Compound & Case & Functional & Remark & Result \\
\hline
SrTiO$_{3}$ in the perovskite structure with 1 H_i and 1 Ti-site Sc per 8 f.u. & lowest-energy configuration found, zero stress, space group P1, pseudocubic axes with a ≤ b ≤ c & DFT-LDA & the same calculation in r2SCAN+rVV10 missed its lab check; the cell is polar, so this may be a frozen ferroelectric's response; omits the quantum motion that keeps real SrTiO3 non-polar & fractional soft-mode contribution to ε$_{ion}$ along a 0.23 \\
Ruddlesden-Popper Ba3Hf2O7 & (001) film at 0% biaxial strain, space group I4/mmm, the ideal Ruddlesden-Popper cell's axes a ≤ b & r2SCAN+rVV10 & this method missed its lab check; r2SCAN+rVV10 missed a lab check of how strain shifts anatase's soft mode & fractional soft-mode contribution to ε$_{ion}$ along a 0.36; soft-mode share of the b-axis lattice permittivity 0.36 \\